Simulation summary

| Crystal | Case | Functional | Remark | Result |
|---|---|---|---|---|
| amorphous indium-gallium oxide (1:2 In:Ga) | O atom (bonded to 3 Ga at 1.85 to 1.96 Å) (the lower in coupling of 2 such), defect-free, melt-quenched sample 4 | HSE06 on r²SCAN geometries | such values missed their lab check; a learned potential made the glass | ¹⁷O C_Q 5.50 MHz |
| amorphous multicomponent oxide with In, Ga and Zn cations in a mole ratio of 4:1:1 | O atom (bonded to 3 In at 2.07 to 2.25 Å), defect-free, melt-quenched sample 6 | HSE06 on r²SCAN geometries | such values missed their lab check; a learned potential made the glass; the sign means little, as η is near 1 | ¹⁷O C_Q 3.20 MHz |
| amorphous indium-zinc oxide (2:1 In:Zn) | O atom (bonded to 3 In and 1 Zn; 3.55 Å from the defect) at interstitial H (charge -1; as H on metal; nearest metals Zn at 1.6 Å, Zn at 2.4 Å, In at 2.7 Å, In at 3.3 Å and In at 3.4 Å) | LAK on r²SCAN geometries | such values missed their lab check; a learned potential made the glass; usually not the lowest form at this charge; the sign means little, as η is near 1 | ¹⁷O C_Q -1.43 MHz |
| amorphous gallium-zinc oxide (1:2 Ga:Zn) | O atom (bonded to 1 Ga and 2 Zn; 2.76 Å from the defect) at interstitial H (charge -1; as H on metal; nearest metals Ga at 1.5 Å, Ga at 2.6 Å, Zn at 2.9 Å, Zn at 3.0 Å and Ga at 3.1 Å) | LAK on r²SCAN geometries | such values missed their lab check; a learned potential made the glass; usually not the lowest form at this charge; includes a lasting rearrangement of the glass | ¹⁷O C_Q 5.40 MHz |
| amorphous indium-gallium oxide (2:1 In:Ga) | O atom (bonded to 3 In and 1 Ga; 2.75 Å from the defect) at interstitial H (charge -1; as H on metal; nearest metals Ga at 1.8 Å, In at 1.9 Å, Ga at 2.5 Å, Ga at 2.9 Å and Ga at 3.1 Å) | HSE06 on r²SCAN geometries | such values missed their lab check; a learned potential made the glass; usually not the lowest form at this charge | ¹⁷O C_Q 1.96 MHz |
| amorphous multicomponent oxide with In, Ga and Zn cations in a mole ratio of 2:1:1 | O atom (bonded to 1 In, 1 Ga and 1 Zn; to 2 In, 1 Ga and 1 Zn without the defect; 3.42 Å from the defect) at an O vacancy with one H 3.7 Å away (charge -1; as H on metal; the missing O was bonded to 1 In, 1 Ga and 1 Zn; the metals nearest to the vacant site are In at 2.2 Å, In at 2.6 Å, Ga at 3.3 Å, Zn at 3.6 Å and Ga at 3.8 Å) | HSE06 on r²SCAN geometries | such values missed their lab check; a learned potential made the glass; it may ionize in a larger cell; metals trap two of the electrons, and in HSE06 such forms are almost never as stable as charge +1; includes a lasting rearrangement of the glass | ¹⁷O C_Q 3.49 MHz |
| amorphous multicomponent oxide with In, Ga and Zn cations in a mole ratio of 2:1:2 | O atom (bonded to 1 Ga and 3 Zn at 1.91 to 2.08 Å), defect-free, melt-quenched sample 7 | DFT-r2SCAN | such values missed their lab check; a learned potential made the glass | ¹⁷O C_Q -2.47 MHz; ηQ 0.77 |
| amorphous multicomponent oxide with In, Ga and Zn cations in a mole ratio of 1:2:1 | O atom (bonded to 1 In, 1 Ga and 1 Zn at 1.79 to 2.14 Å), defect-free, melt-quenched sample 6 | DFT-r2SCAN | such values missed their lab check; a learned potential made the glass | ¹⁷O C_Q 5.85 MHz; ηQ 0.52 |